Formula & Case & Functional & Remark & Result \\
\hline
InGaZnO$_{4}$ with an amorphous structure & O atom (bonded to 2 In, 1 Ga and 1 Zn; 2.75 Å from the defect) at an O vacancy holding two H (charge 0; as one H on metal and a hydroxyl; the missing O was bonded to 3 In; nearest metals In at 2.0 Å, In at 2.1 Å, In at 2.3 Å, Zn at 3.0 Å and Zn at 3.2 Å) & DFT (r2SCAN) & not checked against measurements; a learned potential made the glass; it may ionize in a larger cell; includes a lasting rearrangement of the glass; with the core hole its sign may differ & initial-state O 1s core-level binding energy shift relative to the O average in the defect-free film 0.30 eV; initial-state O 1s core-level binding energy shift relative to the same atom in the defect-free structure -0.05 eV \\
reaction RhCl₃* + Al* → RhCl₂* + AlCl* on the Rh(111) surface & - & optB88-vdW//rev-vdW-DF2 & the same calculation in rev-vdW-DF2 missed its lab check; no saddle, as the path falls straight to the products; the top lies below the separated reactants or products & top of the proposed energy profile, referenced to the individually adsorbed reactants -0.03 eV \\
alpha-quartz SiO$_{2}$ & P$_\text{Si}$-P$_\text{Si}$ associate, charge +1, spin 1/2, about C1 symmetry, nucleus: O with 2 P at 1.50 to 1.93 Å, 1.93 Å from the atom with the most spin & PBEsol on HSE06 geometries & this charge is never the stable one & isotropic ¹⁷O hyperfine constant A$_{iso}$ -196 MHz; b(¹⁷O) in A∥ = a + 2b -23.7 MHz; oxygen-17 quadrupole coupling constant (QCC) -6.28 MHz; ∫(ρ↑ − ρ↓) dV over the atom's Voronoi cell 0.168 electrons \\
gaseous OsMe3⁻ & singlet, anion of: trimethylosmium & B2GP-PLYP-D3(BJ)//ωB97X-D3(BJ) & - & ΔE(singlet → triplet) excluding zero-point energy 0.41 eV \\
CH$_{3}$C(CH$_{3}$)NH* → CH$_{3}$C(CH$_{3}$)N* + H* on N/Ti-terminated TiN(100) & - & optB88-vdW//rev-vdW-DF2 & the same calculation in rev-vdW-DF2 missed its lab check & activation energy from the adsorbed reactant 1.14 eV; E$_{TS}$ − E(gas-phase reactant) 0.01 eV \\
bare Cu(111) following chlorine adsorption, 4.6 × 10¹⁴ cm⁻² Cl added & removal of one surface atom as CuCl2(g), lateral cell area of 0.66 nm² & RPBE//r²SCAN+rVV10 & not checked against measurements; an upper bound & lowest removal energy found among the sites, with any ligands supplied by the surface 2.88 eV \\
gaseous C4H3N2 (SMILES [c]1cncnc1) & - & ωB97M-V//ωB97X-D3(BJ) & not checked against measurements & adiabatic ionization energy (AIE) 8.87 eV \\
a-Si$_{3}$N$_{4}$ surface bearing 4.3 NH$_{2}$ groups and 4.3 NH groups per nm² & MoOF4 adsorbed on a full inhibitor layer of acetylacetone (enol) (bound by Hacac + NH2* → C5H7O2* + NH3; 3.4 per nm²), lateral cell area: 1.16 nm² & transition-state theory on HSE06-D3(BJ)//r²SCAN+rVV10 & not checked against measurements; one patch of a glass that a learned potential made; the slab has a lower form; with estimated vibrations & Arrhenius activation energy for molecular desorption (400 °C) 1.12 eV; decadic logarithm of the molecular desorption rate constant in s⁻¹ at 250 °C 5.0; decadic logarithm of the molecular desorption rate constant in s⁻¹ at 400 °C 7.5; decadic logarithm of the molecular desorption rate constant in s⁻¹ at 550 °C 9.0 \\
amorphous In2O3 & O atom (bonded to 4 In; 2.83 Å from the defect) at an O vacancy holding two H (charge +2; as one H on metal and a hydroxyl; the missing O was bonded to 4 In; nearest metals In at 1.9 Å, In at 2.2 Å, In at 2.3 Å, In at 2.5 Å and In at 3.7 Å) & LAK on r²SCAN geometries & such values missed their lab check; a learned potential made the glass; the sign means little, as η is near 1 & ¹⁷O quadrupolar coupling constant C_Q 2.70 MHz \\
rock salt GaN with Yb on 33.3% of the cation sites & stress-free, one quasi-random Ga32Yb16N48 cell & DFT (PBEsol) & not checked against measurements & a-axis lattice constant 4.489 angstrom \\
non-crystalline In–Ga–Zn oxide with [In]:[Ga]:[Zn] = 3:1:1 & O atom (bonded to 3 In and 1 Ga at 2.05 to 2.55 Å), defect-free, melt-quenched sample 2 & DFT (r2SCAN) & such values missed their lab check; a learned potential made the glass & ¹⁷O quadrupolar coupling constant C_Q -1.43 MHz; η$_{Q}$ 0.40 \\
cyclo[C(CH2CH3)CH(O)CHCHCHCH] adsorbed on Ru(10-11) & - & RPBE//rev-vdW-DF2 & the same calculation in rev-vdW-DF2 missed its lab check & E$_{f}$ [CH$_{4}$(g)/H$_{2}$O(g)/H$_{2}$(g) reference] 8.79 eV \\